Calculated properties

compound, symmetry, method, calculated band-gap energy [eV]
Ga4InBP6, "P3m1, No. 156", HSE06, 0.97
Sc-Pb compound Sc3Pb, "P6_3/mmc, No. 194", r2SCAN+rVV10, 0.00